First-principles data

UCuGe (P-6m2), (11-20) surface, 8.2 Å film by DFT (PBEsol) → magnetic moment 0.9 μB per atom